DFT results

Formula	Space group	Case	Method	Result
Au2TaMg	I4/mmm, #139	-	r²SCAN+SOC	density of states N(E) averaged over approximately E_F ± 0.2 eV 0.483 states/eV per atom; Fermi velocity averaged over the Fermi surface 4.995 10⁵ m/s
GaRhRuHf	F-43m, #216	-	HSE06	density of states N(E) averaged over approximately E_F ± 0.2 eV 0.049 states/eV per atom
Al2CuTa	P4/mmm, #123	-	MS1	density of states N(E) averaged over approximately E_F ± 0.2 eV 0.261 states/eV per atom; Fermi velocity averaged over the Fermi surface 6.513 10⁵ m/s
Mo2NbSe2Te4	P-6m2, #187	-	HSE06	density of states N(E) averaged over approximately E_F ± 0.2 eV 0.424 states/eV per atom
NiMgP	P-6m2, #187	-	LDA	density of states N(E) averaged over approximately E_F ± 0.2 eV 0.385 states/eV per atom; Fermi velocity averaged over the Fermi surface 7.238 10⁵ m/s
HfNbCr4	F-43m	-1.5% biaxial strain in the (110) plane	v2-sregTM	density of states N(E) averaged over approximately E_F ± 0.2 eV 0.610 states/eV per atom
HfSeTe	P3m1, #156	at 1.5 gigapascals	LDA	density of states N(E) averaged over approximately E_F ± 0.2 eV 0.278 states/eV per atom
Al2In3N3Sb2	R3m, #160	-	PBEsol	density of states N(E) averaged over approximately E_F ± 0.2 eV 0.263 states/eV per atom
A7 P	-	-	r2SCAN	density of states N(E) averaged over approximately E_F ± 0.2 eV 0.128 states/eV per atom
SbSO	I4/mmm, #139	-	LDA	density of states N(E) averaged over approximately E_F ± 0.2 eV 0.110 states/eV per atom
FeNi2Te4	C2/m	+3% biaxial strain in the (001) plane	PBEsol	density of states N(E) averaged over approximately E_F ± 0.2 eV 0.869 states/eV per atom; strain energy E_s 18.22 meV per atom; mean in-plane stress (negative in compression) 4.804 GPa
D022 Ga3Nb	-	+1.6% axial strain in the [001] direction	LDA	density of states N(E) averaged over approximately E_F ± 0.2 eV 0.176 states/eV per atom; Fermi velocity averaged over the Fermi surface 3.434 10⁵ m/s